According to r2SCAN, CoNi7OSe15 in P1, No. 1 has an E_f of -0.32 eV per atom.

According to r2SCAN, Hf2SnB3 in P-3m1 has an E_f of -0.81 eV per atom.